Calculated properties

According to r²SCAN+rVV10, the etch step (*Ge)(*GeH)2Ge(NH2) + HCl(g) → (*Ge)(*GeH)GeCl(NH2) + *GeH2 (HCl breaking the Ge-Ge chain bond) on Ge(110), with one H on each top Ge atom (1.36 nm² cell) (remark: a proton is already shared or passed in the adsorbed state) has a zero-point correction to the activation barrier (from the adsorbed state) of -0.15 eV and a zero-point correction to the adsorption energy before reaction of 0.16 eV.
According to r²SCAN+rVV10, the reaction O-AlMe2* + H2O2 → O-AlMe(OOH)* + CH4 (co-reactant's ligand exchange; following O-H* + AlMe3 → O-AlMe2* + CH4; the grafted Al is bonded to one O and one OH of the surface) on (101)-oriented alpha-cristobalite SiO2 with a silanol number of 4.9 OH/nm2 (all single silanols) (computational cell spanning 1.63 nm^2) has a zero-point correction to the activation barrier (from the adsorbed state) of -0.14 eV, a zero-point correction to the transition-state energy (relative to the separated reactants) of -0.09 eV, a zero-point correction to the adsorption energy before reaction of 0.05 eV and a zero-point correction to the reaction energy (from the separated reactants to the separated products) of -0.01 eV.